DFT results

Formula, Symmetry, Theory, Bulk modulus K [GPa]
Al₅InP₃As₃, Cm, GFN1-xTB (tight binding), 66
La₄MgZn₃, Im3̄m, DFT (PBE), 42
HfNbW₂C₃, R3m, PET-OMat-S (machine-learned potential), 264
HfTi₂N₃, P3̄m1, DFT (PBE), 262